r2SCAN+rVV10 gives the reaction Zr-O + HCl → Zr-Cl + H-O of one molecule with one Zr-O bond in a-Zr2Al2O7 (product, typical 2.17 Å bond, attacked Zr [8 O], leaving O [1 Al, 2 Zr, 97° and 112° to the bond]) (remark: a learned potential made the glass; other bonds change too; the molecule splits at another bond first; the attacked bond doesn't fully break) a distance between the attacked Zr and the leaving O of 2.29 angstrom, an internuclear distance r between the attacked zirconium and the chlorine of the attacking molecule of 2.87 angstrom, a distance of the transferred hydrogen atom from the molecule's chlorine atom of 3.48 angstrom and a leaving O–transferred H separation of 0.98 angstrom.